When Bi2Cu2HgS5 [R3m] is calculated with r2SCAN+rVV10, the ΔH_f is -0.30 eV per atom.
We ran r2SCAN on LuB12 [Fm-3m] and found that its crystallographic density D_x is 4.91 g/cc, its decomposition energy (negative if stable) is -28 meV per atom, its E_coh is 6.31 eV per atom and its electronic DOS g(E_F) is 0.07 per eV per atom. In experiments on it, the density is 4.868 g/cm³ (UB12 type, powder, X-ray density).
When Cs2MoS4 [Pnma] is calculated with DD-r2SCANH with spin-orbit coupling, the bandgap difference (lowest direct − fundamental, DD-r2SCANH) is 0.00 eV.
When CaBe2N2 [I4/mcm] is calculated with an independent-particle absorption spectrum (r2SCAN, shifted to HSE06's gap), the ε_∞ (IPA) is 4.46, the Abbe value is 23.6, the difference in optical absorption threshold between polarizations is 0.20 eV and the calculated absorption onset offset E_onset − E_g is 0.82 eV.